Computed values

[r2SCAN+rVV10] SiO₂(101) (α-cristobalite, 4.9 single silanols/nm²), band of the antisymmetric Mo-Cl stretch of Cl bonded to Mo (the lower in wavenumber of 2 such; one mode per cell) at the reacting site before the step O-MoCl4* + AlMe3 → O-MoMeCl3* + AlMe2Cl (earlier: MoCl5 binds at O-H and loses Cl as HCl), computational cell 1.6 nm² in area (remark: not checked against measurements; less sure, as it couples to atoms that were held): I_IR per cell (E ⊥ surface) = 6.4 km/mol
[HSE] m-hafnium(IV) oxide, Sn–Zr complex (Sn_Hf–Zr_Hf), charge -1, spin 1/2, about C1 symmetry, nucleus: Zr with 7 O at 2.02 to 2.27 Å, part of the defect, 3.87 Å from the atom with the most spin (remark: this charge is never the stable one; the isotropic part lacks core polarization): anisotropic component (A∥ − A_iso)/2 of the ⁹¹Zr hyperfine tensor = -0.94 MHz
[HSE06 on r2SCAN geometries] In-Ga-Zn oxide (amorphous, 3:1:1 metal atomic ratio), In atom (bonded to 6 O; 3.85 Å from the defect) at an O vacancy holding one H (charge +1; as H on metal; the missing O was bonded to 2 In and 2 Zn; nearest metals Zn at 1.7 Å, Zn at 1.8 Å, In at 2.5 Å, In at 2.7 Å and Zn at 3.6 Å) (remark: such values missed their lab check, which had only other elements; a learned potential made the glass): C_Q(¹¹⁵In) = 152 MHz
[B3LYP-D4/C-PCM] Ti(OH)F₂–OTi(OH)₃ + H2O (aqueous Ti–O cleavage, TiO₂ cluster model), extra explicit H2O: 3, medium: pure water, reaction: hydrolysis (remark: this method missed its lab check; the metal has fewer neighbors than in many solids, so may react far more easily than its film; the metal may hold too few waters; ωB97M-V's barriers on metals are below measured ones; forms with a further bridge, which can be much lower, were left out): Gibbs energy change at 25 °C on going from the structure at the foot of the ωB97M-V barrier to the one at its top = 17.4 kJ mol⁻¹
[rev-vdW-DF2 on r2SCAN+rVV10 geometries] lone rhenium atom on a free-standing one-layer 1H-WSe₂ membrane with a small pore of two neighbouring missing Se columns (remark: the same calculation in r2SCAN+rVV10 missed its lab check; at its deepest site the atom has taken the place of one W, which it pushed off): E_b at the lowest-energy site, relative to the free atom (positive = bound) = 5.93 eV, lowest-energy-site energy with respect to an adatom on the pristine monolayer = -4.98 eV
[r²SCAN] zinc-blende gallium monophosphide, P self-interstitial (Pᵢ), charge -1, C2 symmetry, local vibrational mode: the 2nd highest of 4 found about its light atoms: proportion of the vibrational mode's kinetic energy localised on one phosphorus atom 2.12 Å from the defect's phosphorus = 0.34, kinetic energy distribution (KED) fraction for the P atom in the defect = 0.32, fractional contribution of a nearby gallium atom to the kinetic energy of the mode (greater of 2 such contributions) = 0.06, kinetic energy fraction of the mode localized on a Ga neighbor at 2.24 Å from the defect P = 0.06, normalised kinetic energy distribution (KED) weight of the Ga atom contributing less to the mode out of 2 nearby = 0.04, kinetic energy fraction of the mode localized on a Ga neighbor at 2.29 Å from the defect P = 0.04
[PBE0-D3(BJ) on r2SCAN+rVV10 geometries] amorphous phase of GeSe, reaction Ge-Ge + HCl → Ge-Cl + H-Ge of one molecule with one Ge-Ge bond, one bond, 2.6 Å, low-TS site, attacked Ge: 3 Se, 1 Ge, leaving Ge: 2 Se, 1 Ge, at 92° and 93° to the bond (remark: a learned potential made the glass; the attacked bond doesn't fully break): calculated E_g (supercell, Γ, product state) = 1.81 eV
[HSE] SiO₂-covered Si(110), Si atom (bonded to 3 Si at 2.32 to 2.39 Å; 2.3 Å from the defect's centre; 2.8 Å into the Si from the interface) at a Si vacancy (charge 0; 2.9 Å into the Si from the interface) in a stack (remark: one small model of the interface): ground-state IAO charge of Si = -0.12 e
[r²SCAN] bixbyite diindium trioxide (Ia-3, #206), Be atom occupying an In lattice site (Be_In), charge -1, C1 symmetry, local vibrational mode: the 3rd highest of 3 found about its light atoms, mostly of atoms other than the defect's Be, in a phonon gap (remark: its lab check passed, but had no case like this): ¹⁶O → ¹⁸O isotope shift of the harmonic frequency for an O atom 1.66 Å from the defect Be atom = -6.2 cm^-1
[r2SCAN with a full core hole] a-InGaZnO₄ (low density, 4.75 g/cc), O atom (neighbours Ga at 1.90 Å (which has 4 O), Zn at 1.97 Å (4 O), In at 2.16 Å (5 O), In at 2.42 Å (5 O)), melt-quench model no. 5, without defects, 1 eV smearing, energy calibration from the experimental ZnO peak position (remark: such values missed their lab check; a learned potential made the glass): O K-edge absorption onset at a cross section of 0.25 Mb = 531.98 eV, O K-edge XAS centroid (528–548 eV) = 538.53 eV, energy of the 1st of 4 peaks in the oxygen K-edge X-ray absorption spectrum = 534.7 eV, photon energy of O K-edge absorption peak 2 of 4 = 536.5 eV, O K-edge XAS peak energy E_peak (3rd of 4) = 539.4 eV, energy of the 4th of 4 peaks in the oxygen K-edge X-ray absorption spectrum = 543.6 eV
[r²SCAN] Zr at the Σ11 (113)[1-10] STGB in bcc Mo, Mo substitutional site, 3.1 Å off the boundary plane, 1 solute/0.99 nm² (remark: this method missed its lab check): dopant or impurity segregation energy, bulk Mo substitutional site as zero (negative if trapped) = -0.36 eV
[HSE06 on r2SCAN geometries] amorphous In-Zn oxide (In:Zn = 2:1), O atom (bonded to 2 In and 2 Zn; 2.46 Å from the defect) at interstitial H (charge -1; as H on metal; nearest metals In at 1.8 Å, In at 2.1 Å, In at 2.4 Å, Zn at 3.0 Å and Zn at 3.1 Å) (remark: such values missed their lab check; a learned potential made the glass; usually not the lowest form at this charge): ¹⁷O quadrupolar coupling constant C_Q = -2.10 MHz